First-principles data

Q: What does r2SCAN, with a whole hole give for In<sub>7</sub>Se<sub>2</sub>S<sub>7</sub> (C2/m) (element: Se, hole: whole)?
A: The Se K-edge E<sub>0</sub> (first inflection, FCH) is 12676.5 eV, the Se K-edge first-peak energy with a full core hole is 12681.7 eV, the X-ray absorption cross section at the first maximum of the selenium K edge in the full-core-hole approximation is 0.0203 Mb and the Se K-edge XANES main peak position with a full core hole is 12681.7 eV.